Computed values

Task: estimate the PBEsol+U result for lanthanum hafnium titanium oxide (La4HfTi2O12) (R-3, No. 148) (remark: doubtful: it includes the strain energy of another functional's geometry).
Answer: La4Ti3O12–La4Hf3O12 mixing energy (R-3 endmembers as reference) 9.197 meV atom⁻¹